First-principles data

With DFT-PBE, we obtain for ScAlN2 in C2/m a crystallographic density Dx of 4.105 g/cm³, a mean nearest-neighbor separation of 2.107 angstrom, an a-axis lattice constant of 10.12 angstrom, a b-axis lattice constant of 3.048 angstrom, a c lattice constant of 5.317 angstrom and a lattice angle β of the conventional cell of 99.47 degrees.
Calculations on CsKNiF6 in F-43m with PET-OMAD-S+D3(BJ) (machine-learned potential) (remark: without LO-TO splitting) yield a highest-frequency Γ mode without LO–TO splitting of 624 cm^-1.